formula & symmetry & system & theory & result & experiment \\
\hline
In3Ga2Al2P7 & I-4m2 & in the unit cell of In3Ga2Al2As7 & HSE06 & theoretical lowest direct bandgap 1.448 eV & - \\
alpha-gallium nitride & - & uniaxially strained by +1.2% along [11-20] & DD-r2SCANH & theoretical lowest direct bandgap 3.460 eV & unstrained GaN (hexagonal, P63mc): band gap = 3.44 eV (298 K) \\
AlSiCN & P3m1 & - & DD-RSH-CAM & theoretical lowest direct bandgap 5.707 eV & - \\
Li2InGaTe4 & I-4 & at 8 GPa & HSEsol & theoretical lowest direct bandgap 2.639 eV & - \\
Ba2MgH6 & Fm-3m & - & HSE06 & theoretical lowest direct bandgap 3.384 eV & - \\
GeSc2Te4 & R-3m & biaxial ε_∥ = +0.5%, (0001) plane & Hartree-Fock & theoretical lowest direct bandgap 5.866 eV & - \\
AlB2N3 & P3m1 & - & r2SCAN0 & theoretical lowest direct bandgap 6.901 eV & - \\
RbLi2InBr5Cl & P1 & at 1 gigapascals & WC & theoretical lowest direct bandgap 2.857 eV & - \\
LuSc3S4F4 & I4mm & +2.25% equibiaxial strain in (110), other strain components zero & HSE06 & theoretical lowest direct bandgap 1.748 eV; strain energy 11.23 meV/atom; mean biaxial stress (tension positive) 5.207 GPa & - \\
KLiSn2Br6 & R3 & - & DD-RSH-CAM & theoretical lowest direct bandgap 4.073 eV & - \\
CsKP2O4 & C2 & - & optB86b-vdW & theoretical lowest direct bandgap 2.904 eV & - \\
SnSi3 & R3m & +1.6% biaxial strain in the (0001) plane & HSE06 & theoretical lowest direct bandgap 0.791 eV & - \\